DFT results

compound, symmetry, system, method, remark, "adsorption energy ΔE_ads of H2 dissociated into neighboring fragments, calculated with r2SCAN [eV]"
orthorhombic Ca3Ge3Pd(021), Cmcm, -, r2SCAN, "on (021), next to Ca and Pd", -0.34
orthorhombic Bi2Rb3Tl3(010), Cmcm, -, r2SCAN, "on (010), next to Tl", 0.56
CsCl-type ZnZr(100), -, -, r2SCAN, "on the Zr side of (100), next to Zr", -2.19
orthorhombic B3CoMn(010), Cmcm, -, r2SCAN, "on (010), next to B and Co", -0.25
cubic NScZr3(100), Pm-3m, -, r2SCAN, "on the ScZr side of (100), next to Sc and Zr", -1.72
cubic NZn3Zr3(111), Fd-3m, -, r2SCAN, "on the ZrZn side of (111), next to Zn and Zr", -1.91
Sc3NiGe2, Pnma, (101) surface, r2SCAN, "on (101), next to Sc", -1.36
monoclinic CdCu2SSnTe3(010), Cm, -, r2SCAN, "on (010), next to Cd, Cu and Te", 0.60